Computed values

Compound, Space group, Functional, Remark, Formation energy [eV/atom]
In2Zn2PNO2, Pm, PBEsol, -, -0.66
ZnRh3La2, P63/mmc, rev-vdW-DF2, doubtful: it includes the strain energy of another functional's geometry, -0.62